Calculated properties

(3-aminopropyl)triethoxysilane adsorbed on Ru(0001), with a full layer of H in fcc hollows, 0.63 intact molecules per nm² by vdW-DF2 (remark: at best metastable, as a reacted form is lower in r2SCAN+rVV10) -> shortest N_ads–Ru_surf bond distance 2.51 Å